First-principles data

RbKSb2S4 (space group C2), (100) surface, 7.6 Å film by HSE06 => theoretical E_g (direct) 2.647 eV
Pt2AuTe3 (space group P-3m1), Se substituting for Te, 1 in 18 by WC => density of states N(E) averaged over approximately E_F ± 0.4 eV 0.391 states/eV per atom